First-principles data

| Compound | Space group | System | Method | Remark | Specific surface energy [J/m^2] |
|---|---|---|---|---|---|
| TiCo | Pnma | (100) surface, 5.2 Å film | DFT (PBEsol) | - | 2.55 |
| KNa2VO4(100) surface | I-42m | 8.6 Å film | DFT (PBEsol) | - | 0.53 |
| AlSiP3 | Pnma | (001) surface, 9.1 Å film | r2SCAN meta-GGA | - | 0.75 |
| Cu2SbTe3(010) surface | Cc | 22.0 Å film | HSE06 hybrid DFT | doubtful: it includes the strain energy of another functional's geometry | 0.05 |
| SrMg5P4(11-20) surface | P-3m1 | 8.4 Å film | DFT (PBEsol) | - | 0.92 |
| L10 VIr(101) surface | - | 8.7 Å film | PET-OMat-S (machine-learned potential) | - | 2.28 |
| CoSn8(10-10) surface | P-62m | 20.8 Å film | r2SCAN+rVV10 | doubtful: it includes the strain energy of another functional's geometry | 0.42 |
| MgRh3In2(10-10) surface | P-3m1 | 15.5 Å film | MACE-MPA-0 (machine-learned potential) | - | 1.64 |
| ordered MgSe0.5Te0.5(11-20) surface | R-3m | 10.0 Å film | PBEsol+D4 | - | 0.85 |
| TaIrSi | Pnma | (110) surface, 8.1 Å film | DFT (PBEsol) | - | 3.05 |
| Ti5Co6Ni(001) surface | Immm | 11.8 Å film | EAM (force field) | - | 1.74 |
| MgPb3S4(11-20) surface | R-3m | 6.1 Å film | r2SCAN+rVV10+SOC | doubtful: it includes the strain energy of another functional's geometry | 0.68 |
| AgAuPdSn | F-43m | (110) surface, 18.4 Å film | r2SCAN+rVV10 | doubtful: the cells may differ in a second way, such as a distortion that only some of them made, so their differences needn't come from the stated change | 1.02 |
| TiMo4(10-11) surface | R-3m | 11.0 Å film | DFT (PBEsol) | - | 3.56 |
| Na3BrI2(110) surface | I4/mmm | 12.6 Å film | r2SCAN-L | doubtful: it includes the strain energy of another functional's geometry | 0.12 |
| Sc4GaC2Sb(11-20) surface | P-6m2 | 8.3 Å film | r2SCAN+SOC | doubtful: it includes the strain energy of another functional's geometry | 1.39 |
| Sr2CN2F2(10-11) surface | P-3m1 | 9.6 Å film | SCAN+rVV10 | doubtful: it includes the strain energy of another functional's geometry | 0.48 |
| AuAg4 | R-3m | (10-11) surface, 4.9 Å film | HSE12s | doubtful: it includes the strain energy of another functional's geometry | 0.86 |
| Ruddlesden-Popper Ba2ZrO4 | I4/mmm | (100) surface, 4.2 Å film | PET-OMAD-S (machine-learned potential) | - | 0.75 |
| CuBO2(110) surface | I-42d | 9.1 Å film | HISS | doubtful: it includes the strain energy of another functional's geometry | 0.51 |
| Y2PtIn(110) surface | P4/mmm | 5.0 Å film | DFT (PBEsol) | - | 1.02 |
| Sc2GaSn3 | I41/amd | (001) surface, 22.6 Å film | DFT (PBEsol) | - | 1.01 |
| CaMnIrGe2(100) surface | I-4m2 | 8.0 Å film | DFT (PBEsol) | - | 1.54 |
| Y2RuNi(110) surface | P4/mmm | 4.7 Å film | SevenNet-0 (machine-learned potential) | - | 0.90 |